Calculated properties

We ran DFT (PBE) on the (10-10) surface of TiSiC2 (space group P63mc) (8.3 Å film) and found that its surface energy is 1.7 J/m2. When a (001)-oriented sodium lanthanum oxide surface (space group I41/amd, #141) (5.7 Å slab) is calculated with MACE-MPA-0 (machine-learned potential), the surface energy is 0.5 J/m2.